HSE predicts that the (001) facet of Ti4VN4 (I4/m) (6.3 Å film) (remark: doubtful: it includes the strain energy of another functional's geometry) has a specific surface energy of 1.36 J/m2.

r²SCAN gives the (10-10) facet of La3FeAl3Si2 (P-62m) (18.3 Å film) a mean NN distance of 2.680 Å, a z_max − z_min of the slab's atomic positions of 17.14 Å and a shortest nearest-neighbor distance of 2.382 Å.

GGA-PBEsol gives Sc2Fe3RuC2P2 (Cm) a volume per atom of 11.9 Å³ per atom.

DFT-LDA gives CsRbSnBr6 (F-43m) (remark: doubtful) a directionally averaged hole effective mass (harmonic mean) of 0.954 m0.